Simulation summary

[DFT-PBEsol] Na2VNbO6 [Fm-3m] (remark: doubtful): hole mass (harmonic mean over directions) = 1.568 m_e
[RPBE] scandium oxysulphide (Sc2O2S) [No. 139]: hole mass (harmonic mean over directions) = 0.658 m_e, elastic constant C11 = 220.9 GPa, elastic constant C12 = 54.20 GPa, elastic constant C13 = 31.71 GPa, elastic constant C33 = 180.3 GPa
[DFT-PBEsol] Al2PAs [No. 198]: hole mass (harmonic mean over directions) = 0.193 m_e
[DFT-PBE] GeSi2O6 [C2], -2.4% uniaxial strain along [100] (remark: doubtful): hole mass (harmonic mean over directions) = 3.785 m_e
[DFT (r2SCAN)] KLaTi2O6 [Fm-3m], on the lattice of KLaHf2O6 (remark: doubtful): hole mass (harmonic mean over directions) = 1.407 m_e
[DFT-PBEsol] TiSi2GeO8 [P-1], at 4 GPa: hole mass (harmonic mean over directions) = 1.439 m_e
[vdW-DF2] LuTaO4 [I-4m2]: hole mass (harmonic mean over directions) = 2.872 m_e
[mBJ] Cu2GaAlO4 [No. 12] (remark: doubtful): hole mass (harmonic mean over directions) = 3.040 m_e